Computed values

WC gives TiMo₃CN₃ (space group P3m1) (remark: doubtful: it includes the strain energy of another functional's geometry) a formation energy of -0.7 eV per atom. PBE+U predicts that EuNdCo17 (space group R3m) has a formation energy of 0.0 eV per atom. PBE+U predicts that Cd₂FeGe₂O₇ (space group P-42₁m) has a formation energy of -1.7 eV per atom. PBEsol predicts that In₃PAs₂ (space group C222) has a formation energy of -0.2 eV per atom. MACE-MPA-0 (machine-learned potential) predicts that CoPtCu₂ (space group Cmmm) has a formation energy of 0.1 eV per atom. r2SCAN gives La2SbF2Cl (space group P4mm) a formation energy of -3.0 eV per atom. LDA predicts that NaGaTe₂ (space group I4/mcm) has a formation energy of -0.6 eV per atom. PBEsol predicts that CoAuGa₂Al₂ (space group R-3m) (remark: doubtful: it includes the strain energy of another functional's geometry) has a formation energy of -0.3 eV per atom. LDA predicts that PtOS (space group P3m1) has a formation energy of -0.6 eV per atom. SCAN predicts that RuCoNiAl6 (space group P3m1) (remark: doubtful: it includes the strain energy of another functional's geometry) has a formation energy of -0.4 eV per atom. LDA predicts that ZrMoS4 (space group P-6m2) (remark: doubtful: it includes the strain energy of another functional's geometry) has a formation energy of -1.2 eV per atom. PBEsol predicts that ordered TaGa₀.₅Al₀.₅ (space group Cmmm) (remark: doubtful: it includes the strain energy of another functional's geometry) has a formation energy of -0.2 eV per atom. SCAN gives K2PdO2 (space group Immm) a formation energy of -1.2 eV per atom. SCAN gives InGa₂AlO₆ (space group R3) (remark: doubtful: it includes the strain energy of another functional's geometry) a formation energy of -2.3 eV per atom. PBE predicts that AgAl₃ (space group C2/m) (initial symmetry P-1) has a formation energy of 0.0 eV per atom. r2SCAN predicts that HfTiGe₂O₈ (space group Cm) (remark: doubtful: it includes the strain energy of another functional's geometry) has a formation energy of -2.6 eV per atom.